r²SCAN predicts that a slab model of the (100) surface of ScGeTe (about 10 Å thick (on the ordered crystal's own axes), with Se for the outermost Te) (remark: doubtful: this method may have relaxed the cell to another structure than the given one) has a work function of 4.66 eV.